DFT results

| compound | space group | case | functional | result |
|---|---|---|---|---|
| Heusler NbRu2Al | - | substitutional Mg on the Nb site, site fraction 1/8 | hybrid DFT (HSE06) | density of states within about 0.4 eV of the Fermi energy 0.317 states/eV per atom |
| D022 Pd3In | - | substitutional Sb on the Pd site (site 2 of 2), site fraction 1/24 | DFT-PBEsol | density of states within about 0.4 eV of the Fermi energy 0.480 states/eV per atom |
| Hf3Ge2 | P4/mbm | Mg substituting for Hf (4-fold site), 1 in 18 | DFT-PBEsol | density of states within about 0.4 eV of the Fermi energy 0.567 states/eV per atom |
| tetragonal Sr4PtAg | P4/mmm, #123 | substitutional Hg on the Ag site, site fraction 1/4 | EV93 | density of states within about 0.4 eV of the Fermi energy 0.746 states/eV per atom |
| hexagonal Ru7Rh2Pt | P-6m2, #187 | - | DFT (r2SCAN) | density of states within about 0.4 eV of the Fermi energy 0.960 states/eV per atom |
| tetragonal MnFe2Ni3 | P4/mmm, #123 | - | HISS | density of states within about 0.4 eV of the Fermi energy 0.372 states/eV per atom; spin polarisation near the Fermi level -48.95 %; max. atomic spin moment ms 3.933 μ_B |
| orthorhombic TaTi3Si2Ge2 | Pmm2, #25 | neutral Ta-on-Ge antisite defect (site 1 of 2), 32-atom supercell | DFT (r2SCAN) | density of states within about 0.4 eV of the Fermi energy 0.595 states/eV per atom |
| tetragonal RuCo2NiAl4 | P4/mmm, #123 | neutral Ru vacancy, 32-atom supercell | DFT (LDA) | density of states within about 0.4 eV of the Fermi energy 0.532 states/eV per atom |